crystal, symmetry, system, theory, electron effective mass m* [m₀]
MgLi2SiS4, "I-42m, tetragonal", -, PBEsol, 0.53
CuNCO, Pm, -, rev-vdW-DF2, 0.70
Mg2LaTaO6, C2/m, -, PBEsol, 0.56
Rb2SiH6, "Fm-3m, cubic", -3% biaxial strain in the (111) plane, PBEsol, 0.43